| Crystal | Case | Functional | Remark | E_seg at the most favorable segregation site, relative to a substitutional site in bulk Ir (negative if bound) [eV] |
|---|---|---|---|---|
| Zn solute at the Σ5(310)[001] STGB in fcc Ir | one solute atom per 0.94 nm² | RPBE | the same calculation in r2SCAN missed its lab check | -0.38 |
| Ti segregated to the Ir(111)/Ru(0001) coherent interface | one solute atom per 0.77 nm², matched at 1:1 surface cells, rotated by 0°, Ru strained by 0.5% and 0.5% | DFT-PBEsol | not checked against measurements; an idealized interface, with no sites tried inside the Ru | 0.14 |